Crystal; System; Functional; Remark; Result
oxygen vacancy near the a-Al2O3/a-In3GaZn2O8 interface; 2.4 Å into the amorphous In3GaZn2O8 from interface 2, total charge 0, reaction: the O vacancy + H2 → 2 H on its cations; HSE06 hybrid DFT; "one path at one site in one model; not checked against measurements"; "initial-state energy relative to the isolated neutral site and gas-phase H2 0.66 eV; transition-state energy relative to the isolated neutral site and gas-phase H2 2.18 eV; formation energy of the final state from the neutral site and gas-phase H2 1.09 eV"
oxygen vacancy near the a-SiO2/a-InGaZnO4 interface; 0.3 Å into the amorphous SiO2 from interface 1, total charge 0, reaction: the O vacancy + H2 → 2 H on its cations; HISS; "one path at one site in one model; may include a change elsewhere in the stack; not checked against measurements"; "initial-state energy relative to the isolated neutral site and gas-phase H2 0.45 eV; transition-state energy relative to the isolated neutral site and gas-phase H2 1.77 eV; formation energy of the final state from the neutral site and gas-phase H2 -0.82 eV"
regular Si-N bond near the interface of nitrided SiO2 on Si(001); 1.5 Å into the amorphous SiO2 from interface 1, total charge 0, reaction: Si-N + H2 → Si-H + H-N; RPBE; "one path at one site in one model; may include a change elsewhere in the stack; the reactants have a lower arrangement; not checked against measurements"; initial-state energy relative to the isolated neutral site and gas-phase H2 0.74 eV
oxygen vacancy near the a-Al2O3/a-InGaZnO4 interface; 0.2 Å into the amorphous InGaZnO4 from interface 1, total charge 0, reaction: the O vacancy + H2 → 2 H on its cations; HSE06 hybrid DFT; "one path at one site in one model; not checked against measurements"; "initial-state energy relative to the isolated neutral site and gas-phase H2 0.48 eV; formation energy of the final state from the neutral site and gas-phase H2 0.88 eV"